Simulation summary

At the rev-vdW-DF2 level, a bilayer of GaSe-type Ga2SSe (S-Ga-Ga-Se from the bottom) on GaSe in AbbA BaaB stacking (sites lettered from the bottom, anions in capitals, strained to a common lattice) (remark: not checked against measurements; sensitive to the choice of valence shells) shows an interlayer spacing between the facing atomic planes of 3.195 Å. At the rev-vdW-DF2 level, a vertically stacked bilayer of SnSSe over GaSe (SnSSe ordered S-Sn-Se from below) in AbbA BaC stacking (stacking written from the bottom layer up, anion sites capitalized, lattice mismatch fully accommodated by strain) (remark: not checked against measurements; sensitive to the choice of valence shells) shows an interlayer spacing between the facing atomic planes of 3.072 Å. According to r2SCAN+rVV10, a stack of two WSSe monolayers with opposing dipoles (Se-W-S/S-W-Se) in the AbA BcB arrangement (ε_biaxial = -2%, registry given bottom first, anions in caps) (remark: not checked against measurements) has an interlayer spacing between the facing atomic planes of 3.121 Å, an electrostatic potential step (vacuum above minus below) of -58.1 mV, an interlayer shear mode of rigid layers of 15.3 cm-1, an interlayer breathing mode of rigid layers of 26.8 cm-1, a splitting of the top two valence bands at K of 62 meV and a mean electrostatic potential at the upper layer's atoms minus the lower's of -57.1 mV. According to rev-vdW-DF2, a parallel heterobilayer of CdCl2 on GaSe with AbbA BcA stacking (stacking written from the bottom layer up, anion sites capitalized, lattice mismatch fully accommodated by strain) (remark: not checked against measurements; sensitive to the choice of valence shells) has an interlayer spacing between the facing atomic planes of 3.129 Å. At the r2SCAN+rVV10 level, a stack of two identically oriented GeI2 monolayers in the AbC BcA arrangement (stacking order: bottom → top, anions: uppercase) shows an interlayer spacing between the facing atomic planes of 3.483 Å, an interlayer shear mode of rigid layers of 11.1 cm-1 and an interlayer breathing mode of rigid layers of 24.1 cm-1. At the r2SCAN+rVV10 level, a bilayer of WSiGeN4 (N-Ge-N-W-N-Si-N from the bottom) on WSiGeN4 (N-Si-N-W-N-Ge-N from the bottom) in AbBcBbA BaAcAaB stacking (stacking order: bottom → top, anions: uppercase) (remark: not checked against measurements) shows an interlayer spacing between the facing atomic planes of 2.779 Å, an interlayer shear mode of rigid layers of 20.0 cm-1 and an interlayer breathing mode of rigid layers of 30.0 cm-1. According to optB86b-vdW, a bilayer of WSiGeN4 (N-Si-N-W-N-Ge-N from the bottom) on MoSi2N4 in AbBcBbA BaAcAaB stacking (stacking written from the bottom layer up, anion sites capitalized, lattice mismatch fully accommodated by strain) (remark: not checked against measurements) has an interlayer spacing between the facing atomic planes of 2.870 Å, an electrostatic potential step (vacuum above minus below) of -545.3 mV, an interlayer shear mode of rigid layers of 22.9 cm-1 and an interlayer breathing mode of rigid layers of 31.2 cm-1. According to r2SCAN+rVV10, a bilayer of H-MoSeTe (Se-Mo-Te from the bottom) in AbA BaB stacking (sites lettered from the bottom, anions in capitals) has an interlayer spacing between the facing atomic planes of 3.387 Å, an interlayer shear mode of rigid layers of 16.3 cm-1 and an interlayer breathing mode of rigid layers of 27.4 cm-1.